{"formula": "monoclinic Ni2Cu3Co3", "sg": "P2/m, monoclinic", "xc": "EAM (force field)", "mean atomic volume [Å³ per atom]": 11.3}
{"formula": "Mg2CuInSe4", "sg": "Cm", "case": "neutral Se vacancy (next to 1 In and 3 Mg), 32-atom cell, from the pure elements", "xc": "DFT (LDA)", "remark": "doubtful: it includes the strain energy of another functional's geometry", "energy of formation [eV]": 3.16}
{"formula": "monoclinic W2Ti2C3(001) slab", "sg": "C2/m, monoclinic", "case": "10.3 Å film", "xc": "DFT (r2SCAN)", "mean density of states in a window of roughly ±0.2 eV centred on EF [states/eV per atom]": 0.440}
{"formula": "hexagonal Ni6YGe6(10-11) slab", "sg": "P6/mmm, hexagonal", "case": "11.5 Å film", "xc": "r2SCAN+rVV10", "work function [eV]": 4.79}
{"formula": "monoclinic Sn2Zn6Sc6Si", "sg": "C2/m, monoclinic", "xc": "WC", "remark": "doubtful: it includes the strain energy of another functional's geometry", "alloy formation enthalpy from the Cmmm parent compounds Sc2Zn2Sn and Sc2Zn2Si [meV atom⁻¹]": 11.54}
{"formula": "α-MoB2", "sg": "P6/mmm", "xc": "DFT (LDA)", "mean density of states in a window of roughly ±0.4 eV centred on EF [states/eV per atom]": 0.470}
{"formula": "Hf2SSe3", "sg": "P3m1", "case": "Ta substituting for Hf (next to 3 S and 3 Se), 1 in 8", "xc": "SCAN", "remark": "doubtful", "net spin magnetization integrated over the cell [Bohr magnetons]": 1, "maximum local spin moment [Bohr magnetons]": 0.501}
{"formula": "trigonal Al3Co2", "sg": "P-3m1, trigonal", "xc": "revTPSS", "mean density of states in a window of roughly ±0.4 eV centred on EF [states/eV per atom]": 0.737}
{"formula": "LaRhIn2", "sg": "Cmcm", "case": "(001) surface, 11.9 Å film", "xc": "optB88-vdW", "mean density of states in a window of roughly ±0.2 eV centred on EF [states/eV per atom]": 0.654}
{"formula": "hexagonal Ga2Cu3Mg", "sg": "P63/mmc, hexagonal", "xc": "PET-OMat-S (machine-learned potential)", "bulk elastic modulus [GPa]": 89}
{"formula": "tetragonal Na5BrI4", "sg": "I4/mmm, tetragonal", "case": "S-on-I substitution (SI) (site 2 of 2), 1 in 12", "xc": "DFT (LDA)", "net spin magnetization integrated over the cell [Bohr magnetons]": 1, "maximum local spin moment [Bohr magnetons]": 0.745}
{"formula": "orthorhombic SnAg2Se3(010) slab", "sg": "Imm2, orthorhombic", "case": "6.3 Å film", "xc": "hybrid DFT (HSE06)", "calculated direct band gap [eV]": 0.924}
{"formula": "CaCuO2", "sg": "P4/mmm", "xc": "r2SCAN+D3(BJ)", "mean density of states in a window of roughly ±0.4 eV centred on EF [states/eV per atom]": 0.170}
{"formula": "trigonal Na2SnF6 (sodium hexafluorostannate)", "sg": "P-31m, trigonal", "case": "Mg-on-Na substitution (MgNa), 1 in 6", "xc": "MS-B86bl", "remark": "doubtful: it includes the strain energy of another functional's geometry", "energy of substitution [eV]": 0.59}
{"formula": "tetragonal CuAg4(100) slab", "sg": "P4/nmm, tetragonal", "case": "11.4 Å film", "xc": "DFT (r2SCAN)", "average nearest-neighbor distance [Å]": 2.698, "z_max − z_min of the slab's atomic positions [Å]": 10.14, "shortest nearest-neighbor distance [Å]": 2.455}
{"formula": "rhombohedral Bi2Se3", "sg": "R-3m", "case": "Sr substituting for Bi, 1 in 14", "xc": "r2SCAN+D3(BJ)", "lattice parameter a [Å]": 4.153, "lattice constant c [Å]": 29.25, "average distance from the dopant site to its 6 nearest neighbors [Å]": 3.068, "relative variation of the volume per atom [%]": 0.026}
{"formula": "monoclinic HoNa3Cl6", "sg": "P21/c, monoclinic", "xc": "DFT (PBEsol)", "shortest nearest-neighbor distance [Å]": 2.592}
{"formula": "monoclinic Ga3InN2Sb2", "sg": "C2, monoclinic", "case": "Sn-on-Sb substitution (SnSb), 12.5% Sn", "xc": "SOGGA11", "mean density of states in a window of roughly ±0.4 eV centred on EF [states/eV per atom]": 0.184}
{"formula": "hexagonal GaAuTi4C2", "sg": "P-6m2, hexagonal", "xc": "MACE-MPA-0 (machine-learned potential)", "second-order elastic constant C44 [GPa]": 51.74, "VRH Poisson's ratio": 0.301, "polycrystalline longitudinal sound velocity [km s⁻¹]": 5.593, "isotropic aggregate VS [km s⁻¹]": 2.986, "Debye temperature (elastic) [K]": 412.8}
{"formula": "rhombohedral CuCo3S8", "sg": "R-3, rhombohedral", "case": "Te-on-S substitution (TeS) (next to 3 Co and 1 S), 1 in 16", "xc": "hybrid DFT (HSE06)", "mean density of states in a window of roughly ±0.4 eV centred on EF [states/eV per atom]": 0.317}
{"formula": "rhombohedral BiLaO3(0001) slab", "sg": "R-3, rhombohedral", "case": "9.9 Å film", "xc": "DFT (r2SCAN)", "ionization energy [eV]": 2.28}
{"formula": "BaCaS2", "sg": "P63/mmc", "case": "(11-20) surface, 8.3 Å film", "xc": "PET-OMat-S (machine-learned potential)", "E_surf [J/m2]": 0.59}
{"formula": "Li2BaCd2Ge2", "sg": "R-3m", "case": "(10-11) surface, 11.7 Å film", "xc": "hybrid DFT (HSE06)", "calculated bandgap energy [eV]": 0.00}
{"formula": "triclinic Mo2W2Ta3(001) slab", "sg": "P-1, triclinic", "case": "11.9 Å film", "xc": "MACE-MPA-0 (machine-learned potential)", "E_surf [J/m2]": 3.41}
{"formula": "Lu3NbO7", "sg": "Cmcm", "xc": "DFT (PBEsol)", "remark": "doubtful", "me* [m_e]": 2.33}
{"formula": "SrSbAsO6", "sg": "P312", "xc": "DFT (PBEsol)", "Hill shear modulus [GPa]": 52.84, "E_Hill [GPa]": 136.1, "second-order elastic constant C11 [GPa]": 246.4, "second-order elastic constant C12 [GPa]": 109.6, "second-order elastic constant C13 [GPa]": 53.51}
{"formula": "triclinic RuLaBa2O6", "sg": "P-1, triclinic", "case": "Br-on-O substitution (BrO) (site 3 of 3), 1 in 18", "xc": "DFT (r2SCAN)", "remark": "not the ground state", "net spin magnetization integrated over the cell [Bohr magnetons]": 8, "maximum local spin moment [Bohr magnetons]": 1.765}
{"formula": "monoclinic Sn5Ge6C", "sg": "Cm, monoclinic", "case": "neutral Sn-on-Ge antisite defect (SnGe) (site 5 of 6), 36-atom cell, from the pure elements", "xc": "hybrid DFT (HSE06)", "remark": "doubtful: it includes the strain energy of another functional's geometry", "energy of formation [eV]": 0.13}
{"formula": "PdPt2NiGe2", "sg": "P3m1", "case": "Ir substituting for Pt (next to 4 Ge, 3 Pd and 3 Pt), 1 in 12", "xc": "DFT (PBEsol)", "energy of substitution [eV]": 0.49}
{"formula": "monoclinic SnZrS2Te2", "sg": "Pm, monoclinic", "case": "two-dimensional structure, 5 layers", "xc": "DFT (LDA)", "mean density of states in a window of roughly ±0.2 eV centred on EF [states/eV per atom]": 0.267}
{"formula": "orthorhombic IrBaP(001) slab", "sg": "Cmce, orthorhombic", "case": "15.4 Å film", "xc": "BEEF-vdW", "remark": "doubtful: it includes the strain energy of another functional's geometry", "E_surf [J/m2]": 1.28}
{"formula": "γ-nickel", "case": "substitutional W impurity (WNi), 12.5% W", "xc": "DFT (LDA)", "mean density of states in a window of roughly ±0.4 eV centred on EF [states/eV per atom]": 1.242, "net spin magnetization integrated over the cell [Bohr magnetons]": 0.000, "maximum local spin moment [Bohr magnetons]": 0.000}